Computed values

At the DFT (r2SCAN) level, MoPd5Pt2 (space group Pbam) shows an electric field gradient (EFG) V_zz at platinum nuclei of -9.13 ×10²¹ V/m² and a η_Q(Pt) of 0.11.
According to r2SCAN+SOC, Co7Pd (space group P-6m2) has a magneto-crystalline anisotropy energy density K_MCA of -0.090 MJ/m³ and a magnetic anisotropy ΔE of -0.0072 meV per magnetic atom.
At the r2SCAN+rVV10 level, AgCd2GaSe2S2 (space group Cm) shows a one-dimensional rms displacement of Ag atoms at 0 K of 0.058 Å, a one-dimensional rms displacement of Cd atoms at 0 K of 0.050 Å, a one-dimensional rms displacement of Ga atoms at 0 K of 0.047 Å, a one-dimensional rms displacement of Se atoms at 0 K of 0.047 Å and a one-dimensional rms displacement of S atoms at 0 K of 0.055 Å.
According to DFT (r2SCAN), BaCaAuSi3 (space group Fmmm) has an electric field gradient (EFG) V_zz at gold nuclei of 38.8 ×10²¹ V/m², a η_Q(Au) of 0.31, an absolute value of the nuclear quadrupole coupling constant of gold of 514 MHz and a highest ν_NQR(Au) of 261 MHz.
According to DFT (r2SCAN), the 193Ir Mössbauer parameters of ScHfNiIr (space group F-43m) has a quadrupole splitting (QS) at the Ir site of 0.03 mm/s.
According to DFT (r2SCAN), ScP3O9 (space group Cc) has an rms displacement of O along the a axis at 298 K of 0.108 Å, a root-mean-square displacement of oxygen atoms along b at 298 K of 0.115 Å and a u_rms of O along c at 298 K of 0.112 Å.
At the DFT (r2SCAN) level, the 193Ir Mössbauer spectrum of V2Rh6Ir (space group C2/m) shows a quadrupole splitting (QS) at the Ir site of -1.58 mm/s, an electric field gradient (EFG) V_zz at iridium nuclei of -10.2 ×10²¹ V/m² and a η_Q(Ir) of 0.14.
At the r2SCAN with HSE06 band edges level, a vanadium antisite on the copper site in ilmenite-type CuVO3 (space group R-3) (remark: further charges may be stable) shows a transition level (4+/2+) above E_v of 0.54 eV, a transition level (4+/2+) below E_c of 0.91 eV, a double donor level (2+/+) above E_v of 0.99 eV, a double donor level (2+/+) below E_c of 0.47 eV, a donor level (+/0) above E_v of 1.10 eV and a donor level (+/0) below E_c of 0.35 eV.
At the DFT (r2SCAN) level, the 197Au Mössbauer spectrum of Cs2AuF4 (space group P4/mmm) shows a quadrupole splitting (QS) at the Au site of 2.46 mm/s, an electric field gradient (EFG) V_zz at gold nuclei of 23.2 ×10²¹ V/m² and a η_Q(Au) of 0.00.
According to HSE06+SOC, the junction between GaAs and In0.5Al0.4375Ga0.0625P on a (001) GaAs substrate has a conduction band offset ΔE_c (positive if lower in GaAs) of 0.219 eV.
At the r2SCAN+rVV10 level, Sr4ZnN (space group C2/m) shows a magnetic moment per atom of 0.00 μB per atom.
According to hybrid DFT (HSE06), interstitial Ag in amorphous SrTiO3 (remark: this method missed its lab check; a learned potential made the glass; only 3 of 6 sites gave a value) has a spread (1σ) across sites of the vertical defect level above E_v for charge +3 to +2 of 0.34 eV.
According to DFT (r2SCAN), YAu2Zn (space group R-3m) has an electric field gradient (EFG) V_zz at gold nuclei of 15.6 ×10²¹ V/m², a η_Q(Au) of 0.00, an absolute value of the nuclear quadrupole coupling constant of gold of 207 MHz and a highest ν_NQR(Au) of 103 MHz.
According to r2SCAN+rVV10 with HSE06 band edges, a trigonal CaMg2Bi2 (0001)/trigonal CaCd2P2 (0001) heterostructure (remark: this method missed its lab check) has a conduction band offset ΔE_c (positive if lower in CaCd2P2) of -0.12 eV.
At the DFT (r2SCAN) level, the 197Au Mössbauer spectrum of Rh2AuSn2 (space group P4/mbm) shows a quadrupole splitting (QS) at the Au site of 1.86 mm/s, an electric field gradient (EFG) V_zz at gold nuclei of 17.5 ×10²¹ V/m² and a η_Q(Au) of 0.00.
According to DFT (r2SCAN), Sc3Cu2In4 (space group C2/m) has a Weiss constant θ of 154 K.